DFT results

LiLuNiSn (space group F-43m) / r2SCAN+rVV10 / formation energy from the elements -0.62 eV/atom
trigonal Al8Zr3La (space group P3m1) / PBEsol / formation energy from the elements -0.48 eV/atom
SrAlGaS2Se2 (space group Ama2) / rev-vdW-DF2 (remark: doubtful: it includes the strain energy of another functional's geometry) / formation energy from the elements -1.29 eV/atom
rhombohedral InNi3Ag2 (space group R-3m) / HSE06 (remark: doubtful: it includes the strain energy of another functional's geometry) / formation energy from the elements 0.16 eV/atom
rhombohedral CdPb6STe6 (space group R3m) / optB86b-vdW (remark: doubtful: it includes the strain energy of another functional's geometry) / formation energy from the elements -0.41 eV/atom
tetragonal AuTiHf (space group P4/nmm) / vdW-DF-cx (remark: doubtful: it includes the strain energy of another functional's geometry) / formation energy from the elements -0.41 eV/atom
monoclinic Rb2HOBr (space group P21/m) / LDA / formation energy from the elements -1.73 eV/atom
Au2CuPS4 (space group I-4) / r2SCAN / formation energy from the elements -0.13 eV/atom
orthorhombic Al3W3Nb2TaTi3 (space group Cmm2) / HSE06 / formation energy from the elements -0.26 eV/atom
Cs2TlInBr4 (space group P2/m) / LDA / formation energy from the elements -1.43 eV/atom
AgCuO2 (space group Pmmm) / HSE06 (remark: doubtful: it includes the strain energy of another functional's geometry) / formation energy from the elements -0.17 eV/atom
tetragonal Y2TeSe (space group P4mm) / HSE06 / formation energy from the elements -1.71 eV/atom